Calculated properties

When ScSbS3 (P21/m) is calculated with r2SCAN+rVV10, the energy of formation is -1.2 eV per atom.

We ran r2SCAN on SnGe₂Si (Pna2₁) and found that its net moment is 0.0 μB per atom.